Simulation summary

1. CsPbBr3 (Cmcm), +3.6% biaxial strain in the (010) plane, other dimensions held: r²SCAN mean nearest-neighbor separation 3.225 Å, minimum first-shell distance around Br 3.096 Å, maximum distance from Br to its first-shell neighbors 3.098 Å
2. SnIrTiLi (F-43m), constrained to the LiHfIrSn lattice: r²SCAN mean nearest-neighbor separation 2.782 Å, average Ti-site bond length (8 nearest neighbors) 2.782 Å
3. Sn2PtCdO6 (Cmmm), uniaxial ε_[001] = +1.5%, ε⊥ = 0: r²SCAN mean nearest-neighbor separation 2.070 Å, minimum first-shell distance around O 2.007 Å, maximum distance from O to its first-shell neighbors 2.360 Å
4. HgNi2Sc3 (P4/mmm), constrained to the Sc3Ni2Zn lattice: GGA-PBEsol mean nearest-neighbor separation 2.707 Å, average Hg-site bond length (14 nearest neighbors) 3.049 Å
5. beryllium sulphide (P-3m1), constrained to the BeSe lattice: HSE06+D3 mean nearest-neighbor separation 2.158 Å, average S-site bond length (4 nearest neighbors) 2.158 Å
6. La2AlCd (P4/mmm), on the lattice of La2InCd: r²SCAN mean nearest-neighbor separation 3.391 Å, average Al-site bond length (8 nearest neighbors) 3.359 Å
7. Sr2PCl (R-3m), constrained to the Ba2PCl lattice: GGA-PBEsol mean nearest-neighbor separation 3.157 Å, average Sr-site bond length (6 nearest neighbors) 3.247 Å
8. AlIn2N3 (I-4m2), under biaxial strain of +1.5% in the (001) plane, other dimensions fixed: r²SCAN mean nearest-neighbor separation 2.060 Å, minimum first-shell distance around N 1.956 Å, maximum distance from N to its first-shell neighbors 2.174 Å
9. SnAuCu (I4/mmm), uniaxial ε_[110] = +4.5%, ε⊥ = 0: r²SCAN mean nearest-neighbor separation 2.712 Å, minimum first-shell distance around Au 2.676 Å, maximum distance from Au to its first-shell neighbors 3.061 Å
10. cesium monoxide (Fm-3m), constrained to the Rb2O lattice: r²SCAN mean nearest-neighbor separation 2.927 Å, average Cs-site bond length (4 nearest neighbors) 2.927 Å
11. Si2Ge3C (Imm2), +0.75% shear strain between [010] and [100]: r²SCAN mean nearest-neighbor separation 2.141 Å, minimum first-shell distance around Si 2.354 Å, maximum distance from Si to its first-shell neighbors 2.397 Å
12. zinc-blende MgSe (F-43m), +2.4% biaxial strain in the (111) plane, other dimensions held: r²SCAN mean nearest-neighbor separation 2.603 Å, minimum first-shell distance around Se 2.603 Å, maximum distance from Se to its first-shell neighbors 2.621 Å
13. VNbN2 (Imm2), uniaxial ε_[001] = +2.4%, ε⊥ = 0: GGA-PBEsol mean nearest-neighbor separation 2.127 Å, minimum first-shell distance around Nb 2.144 Å, maximum distance from Nb to its first-shell neighbors 2.166 Å
14. HfGeN2O (I4mm), on the lattice of HfZrN2O: r²SCAN mean nearest-neighbor separation 1.985 Å, average Ge-site bond length (5 nearest neighbors) 2.074 Å
15. AlBa (Pm-3m), constrained to the BaMg lattice: r²SCAN mean nearest-neighbor separation 3.786 Å, average Al-site bond length (8 nearest neighbors) 3.786 Å
16. Ga3PAsSb (P3m1), constrained to the In3PAsSb lattice: r²SCAN mean nearest-neighbor separation 2.609 Å, average Ga-site bond length (4 nearest neighbors) 2.684 Å